## CeTeCl, (001)-oriented film, about 8 Å thick, with Se for the outermost Te
TASK results
calculated band gap: 0.00 eV

## (11-20) Sn4GeTe5 surface (No. 166), 4.4 Å film
PBEsol results
calculated band gap: 0.57 eV

## (010) Rb2NaMnO4 surface (No. 11), 14.9 Å film
HSE06 results
calculated band gap: 3.24 eV

## RbKAu2 (No. 38)
HSEsol results
calculated band gap: 0.19 eV

## (100) KLiS surface (No. 129), 12.8 Å film
TM results
calculated band gap: 2.48 eV

## BaSnNb2O8 (C2/m), (100) surface, 9.0 Å film
HISS+SOC results
calculated band gap: 3.49 eV

## (11-20) LaCu2P2 surface (No. 164), 7.9 Å film
HSE06 results
calculated band gap: 0.00 eV

## (100) BaYNO surface (No. 29), 10.7 Å film
HISS results
calculated band gap: 2.19 eV

## SbVO4 (No. 60)
HSE06 results
calculated band gap: 3.41 eV

## Hf3MnRu2 (P4/mmm)
vdW-DF2 results
calculated band gap: 0.00 eV

## (001) TaV5W6 surface (No. 71), 6.5 Å film
HSE06 results
calculated band gap: 0.00 eV

## (111) alpha′-Ag3In surface (No. 221), 7.2 Å film
HSE06 results
calculated band gap: 0.00 eV

## (100) BaEr2NiO5 surface (No. 71), 3.7 Å film
r2SCAN+SOC results
calculated band gap: 1.60 eV

## Pb2CdI6 (No. 162)
LDA results
calculated band gap: 2.16 eV

## (010) alpha-Rb2Te surface, 8.2 Å film
HISS results
calculated band gap: 2.22 eV
measured: bulk Rb2Te (phase not stated): band gap 3.3 eV

## CsPbSb (No. 36)
r2SCAN results
calculated band gap: 0.59 eV

## (11-20) NiAuSnSb surface (No. 156), 4.1 Å film
LDA results
calculated band gap: 0.00 eV

## InGa7 (No. 139)
HSE06 results
calculated band gap: 0.00 eV

## SrCaAg (C2/m), (110) surface, 16.1 Å film
LDA results
calculated band gap: 0.00 eV

## (001) PdCuSn surface (No. 139), 13.5 Å film
r2SCAN results
calculated band gap: 0.00 eV

## Sc4Li3AgSe8 (No. 82)
r2SCAN results
calculated band gap: 1.02 eV

## Cr2Pt6B (No. 225)
PBEsol+DMFT results
calculated band gap: 0.00 eV

## (001) ScW surface (No. 129), 22.5 Å film
HSE06 results
calculated band gap: 0.00 eV

## Al5PAsSb3 (Imm2), (010) surface, 8.4 Å film
HSE12 results
calculated band gap: 1.41 eV